Calculated properties

When VRuCo₂ (P4/mmm, No. 123) is calculated with vdW-DF-cx (remark: doubtful: it includes the strain energy of another functional's geometry), the enthalpy of formation is -0.19 eV per atom.
When CuNiO₂ (C2/c, No. 15) is calculated with AM05 (remark: doubtful: it includes the strain energy of another functional's geometry), the enthalpy of formation is -0.66 eV per atom.
When In₃BN₂As₂ (Pmm2, No. 25) is calculated with PBEsol, the enthalpy of formation is 0.22 eV per atom.
When Sc4Ir3 (R-3m) is calculated with PET-OMat-S (machine-learned potential), the elastic stiffness constant C44 is 55.90 GPa, the Poisson's ratio (Voigt–Reuss–Hill average) is 0.341, the longitudinal acoustic velocity (polycrystalline average) is 4.446 km s⁻¹, the vt (polycrystal) is 2.182 km s⁻¹ and the elastic Debye temperature θD is 273.9 K.
We ran HSE06 on Pt₂Ni₂Ru₃Rh (I4mm, No. 107) and found that its average volume per atom is 13.1 Å³ per atom.
We ran SevenNet-l3i5+D3(BJ) (machine-learned potential) on CaCdAs (C2/m, No. 12) and found that its G_VRH is 18.97 GPa, its VRH-averaged elastic modulus E is 50.24 GPa, its Poisson's ratio (Voigt–Reuss–Hill average) is 0.324, its longitudinal acoustic velocity (polycrystalline average) is 3.818 km s⁻¹, its vt (polycrystal) is 1.947 km s⁻¹ and its elastic Debye temperature θD is 221.7 K.
When β-BBO (BaB₂O₄) (uniaxial strain ∥ [0001]: +2%) is calculated with PBEsol (remark: without LO-TO splitting), the ω_max(Γ) is 1517 cm^-1.
We ran PBEsol on W₅Si₃ (I4/mcm, No. 140) and found that its average volume per atom is 14.2 Å³ per atom.